Computed values

YFeCu (Imma)
functional: PBE
volume: 16.5 Å³ per atom

Na2CuNbO4 (P-6m2), under 3 GPa pressure
functional: PBE
change in volume: -5.043 %

MgCd4ZnTe6 (Cm), +0.5% biaxial strain in the (001) plane
functional: r²SCAN
lattice constant a: 15.24 Å
lattice constant b: 4.599 Å
lattice constant c: 12.87 Å
density: 5.315 g/cm³
mean distance to the nearest neighbour: 2.772 Å
shortest distance from Zn to its first shell of neighbours: 2.664 Å

Tl2CdSnTe4 (I-42m), +1.5% uniaxial strain along [110]
functional: PBE
hole mass (harmonic mean over directions): 0.462 m_e
energy relative to the unstrained cell: 0.542 meV/atom
uniaxial stress, positive in tension: 0.367 GPa

PdAuSn8 (C222), biaxially strained by -0.75% in the (001) plane
functional: WC
remark: doubtful
density of states within about 0.2 eV of the Fermi level: 0.394 states/eV per atom

Al2NP (R3m), +2% equibiaxial strain in (0001), other strain components zero
functional: PBE+D3(BJ)
remark: without LO-TO splitting
highest zone-center phonon: 633 cm⁻¹

LiPSe2 (Cc), biaxially strained by +0.8% in the (100) plane
functional: GW (G0W0 from PBE)
calculated band gap: 1.72 eV

Au3InGa2C3 (P-62m)
functional: PBEsol
density: 10.26 g/cm³
mean distance to the nearest neighbour: 2.069 Å
lattice constant a: 6.263 Å
lattice constant c: 4.196 Å
mean distance from the Au site to its 18 nearest neighbours: 3.325 Å

TaNbO5 (Pmc2_1), ε_[100] = -4.5%, uniaxial
functional: PBE
electron effective mass: 0.63 electron masses

tetragonal GeO2, uniaxial ε_[001] = +1.5%, ε⊥ = 0
functional: LDA
calculated smallest direct gap: 1.251 eV
lab value: unstrained GeO2 (rutile, P42/mnm): band gap 4.6 eV

ReMoS4, sheet
functional: PBEsol
density of states within about 0.2 eV of the Fermi level: 0.495 states/eV per atom

In2SeS (P-6m2)
functional: r2SCAN+D4
hole mass (harmonic mean over directions): 0.259 m_e